* orthorhombic Ca5MgGe2O2 (#44): DFT (LDA) formation energy -1.6 eV per atom
* stannite Cu2CdSnSe4 (I-42m): DFT (LDA) formation energy -0.3 eV per atom
* tetragonal Ti3Pt3Ge2Pb (#119): PET-OMAD-S (machine-learned potential) formation energy -0.8 eV per atom
* monoclinic BeZnI2Br2 (#5): SevenNet-l3i5+D3(BJ) (machine-learned potential) formation energy -1.0 eV per atom